r²SCAN gives an In atom (bonded to 6 O at 2.06 to 2.24 Å) in reduced-density amorphous InGaZnO4 (ρ = 5.24 g cm⁻³) (defect-free, quenched sample 6) (remark: such values missed their lab check, which had only other elements; a learned potential made the glass) a ¹¹⁵In nuclear quadrupole coupling constant (C_Q) of -75 MHz and an EFG tensor asymmetry of 0.77.